Calculated properties

With HSE06 hybrid DFT, we obtain for CB electrons in β-La2O6W in P212121, No. 19 (remark: The electrons are so heavy that they may hop rather than move in bands, which the calculation assumes) a thermopower at 600 K for a doping level of 1e+18 cm⁻³ of -762 μV/K, a thermopower at 600 K for a doping level of 1e+19 cm⁻³ of -564 μV/K, a thermopower at 600 K for a doping level of 1e+20 cm⁻³ of -365 μV/K and a thermopower at 600 K for a doping level of 1e+21 cm⁻³ of -165 μV/K.
Calculations on P2S7 in P-1 (at 300 K) with r2SCAN+rVV10 yield a median velocity of phonons carrying heat along the worst-conducting direction of 1.2 km/s and a κ-weighted median phonon lifetime for transport along the least conductive direction of 7.2 ps.
With PBEsol+SOC, we obtain for hexagonal CGaHf2 in P63/mmc, No. 194 a Drude plasma frequency in the a direction of 4.8 eV and a c-axis plasma frequency of 1.9 eV.
With HSE06 hybrid DFT, we obtain for rhombohedral perovskite CrLaO3 an electronic contribution to the dielectric constant of 4.95, an index of refraction of 2.23, a refractive index anisotropy (Δn) of 0.043, a reflectance R (hν < Eg) of 0.144 and a high-frequency polarizability α∞ of 7.98 Å³ per formula unit.